tetragonal Y2ZnAl (space group P4/mmm, no. 123), (110) face, 10.0 Å film by WC -> mean density of states in a window of roughly ±0.2 eV centred on EF 0.955 states/eV per atom
tetragonal YTi2Al4 (space group I4/mmm, no. 139), (100) face, 10.3 Å film by BLYP -> mean density of states in a window of roughly ±0.2 eV centred on EF 1.115 states/eV per atom
monoclinic ordered GaP0.5Sb0.5 (space group C2/m, no. 12), (010) face, 5.5 Å film by HISS (remark: doubtful) -> mean density of states in a window of roughly ±0.2 eV centred on EF 0.446 states/eV per atom
TiTa8 (space group I4/mmm), (110) surface, 13.9 Å film by r²SCAN -> mean density of states in a window of roughly ±0.2 eV centred on EF 1.327 states/eV per atom
δ-platinum dibismuthide, (100) face, 11.2 Å film by HISS+SOC -> mean density of states in a window of roughly ±0.2 eV centred on EF 0.377 states/eV per atom
Ag5Al, (11-20) film, about 9 Å thick ({110} on the underlying cubic axes), with Au for the outermost Ag by r²SCAN (remark: doubtful) -> mean density of states in a window of roughly ±0.2 eV centred on EF 0.340 states/eV per atom
tetragonal MnPt7Ge2 (space group I4/mmm, no. 139) by GGA-PBEsol -> mean density of states in a window of roughly ±0.2 eV centred on EF 0.510 states/eV per atom, spin polarization near EF 4.71 %, polycrystalline shear modulus in the Voigt-Reuss-Hill approximation 61.90 GPa, E_VRH 169.5 GPa, elastic modulus C11 287.1 GPa, elastic modulus C12 190.1 GPa
Mo2Zn, (10-10) film, about 12 Å thick ({211} on the underlying cubic axes), with W for the outermost Mo by WC -> mean density of states in a window of roughly ±0.2 eV centred on EF 0.761 states/eV per atom
hexagonal MgZnGa (space group P-6m2, no. 187), (11-20) face, 8.7 Å film by PBEsol+D3(BJ) (remark: doubtful) -> mean density of states in a window of roughly ±0.2 eV centred on EF 0.439 states/eV per atom
tetragonal YRu4Sn6 (space group I-42m, no. 121), (001) face, 4.9 Å film by r2SCAN+SOC (remark: doubtful) -> mean density of states in a window of roughly ±0.2 eV centred on EF 1.073 states/eV per atom
BaLaAu4, (11-20) thin film, about 7 Å thick (on the ordered crystal's own axes), with Cu for the outermost Au by r²SCAN -> mean density of states in a window of roughly ±0.2 eV centred on EF 0.541 states/eV per atom
tetragonal HfPdNi (space group I4mm, no. 107), (110) face, 9.3 Å film by GGA-PBEsol -> mean density of states in a window of roughly ±0.2 eV centred on EF 0.686 states/eV per atom